| crystal | space group | theory | remark | result |
|---|---|---|---|---|
| monoclinic Bi1 Ge2 Sb3 Te8 | Cm | rev-vdW-DF2 | doubtful: so small a gap may close between the k-points | calculated energy band gap 0.03 eV |
| monoclinic Ge1 Hf2 O8 W1 | P2 | DFT-PBEsol | - | atomic volume 13.7 Å^3/atom |